Simulation summary

Q: What does DFT-PBE give for Ga₅PAs₄ (space group I-4m2)?
A: The direction-averaged hole mass mh (harmonic mean) is 0.069 mₑ.

Task: estimate the PBE+D3(BJ) result for W₄Se₇Te (space group Cm) (-2.4% equibiaxial strain in (100)) (remark: doubtful).
Answer: direction-averaged hole mass mh (harmonic mean) 0.594 mₑ

Q: What does DFT-PBE give for Ge₅SiN₈ (space group F-43m) (biaxially strained by -3% in the (001) plane, cell otherwise fixed) (remark: doubtful)?
A: The direction-averaged hole mass mh (harmonic mean) is 0.701 mₑ and the energy relative to the unstrained structure is 32.92 meV atom⁻¹.

Q: What does DFT (LDA) give for Zr₃Sn₃N₈ (space group R3) (remark: doubtful)?
A: The direction-averaged hole mass mh (harmonic mean) is 2.908 mₑ.

Q: What does GLLB-SC give for an isolated sheet of Pt₄SeS₇ (biaxial in-plane strain ε = +1%)?
A: The direction-averaged hole mass mh (harmonic mean) is 1.060 mₑ.

Task: estimate the DFT-PBEsol result for GeSi₂N₄ (space group P2₁/m) (under uniaxial strain of -1% in the [010] direction).
Answer: direction-averaged hole mass mh (harmonic mean) 1.234 mₑ, energy relative to the unstrained structure 1.599 meV atom⁻¹ and uniaxial stress (tension positive) -4.642 GPa

Task: estimate the DFT-PBE result for Ba₄PbHf₅O₁₅ (space group P4/mmm).
Answer: direction-averaged hole mass mh (harmonic mean) 1.596 mₑ

Task: estimate the DFT-PBEsol result for InScN2 (space group P3m1) (remark: doubtful).
Answer: direction-averaged hole mass mh (harmonic mean) 0.584 mₑ

Q: What does RPBE give for CsRbCd2F6 (space group Fm-3m) (remark: doubtful)?
A: The direction-averaged hole mass mh (harmonic mean) is 1.010 mₑ.

Task: estimate the DFT-r2SCAN result for PbHfO₂S (space group P4/mmm) (remark: doubtful).
Answer: direction-averaged hole mass mh (harmonic mean) 0.288 mₑ

Q: What does DFT-PBEsol give for zinc-blende GaAs?
A: The direction-averaged hole mass mh (harmonic mean) is 0.065 mₑ.
Measurements on GaAs (F-43m) find a hole mass of 0.5 m_e (averaged).

Task: estimate the DFT-PBE result for MgZnSSe (space group Pmm2) (+2% uniaxial strain along [001], other dimensions held).
Answer: direction-averaged hole mass mh (harmonic mean) 0.441 mₑ, energy relative to the unstrained structure 1.972 meV atom⁻¹ and uniaxial stress (tension positive) 1.481 GPa